HCOOH* → COOH* + H* on Ru(10-15) with 2.4 Me-amd per nm², 1.69 nm² cell, Me-amd: N,N'-dimethylacetamidinate by RPBE//rev-vdW-DF2 (remark: no saddle, as the path falls straight to the products; the reactant is unbound in this method, so this means little) => energy of the highest point on the proposed path relative to the adsorbed reactant 0.35 eV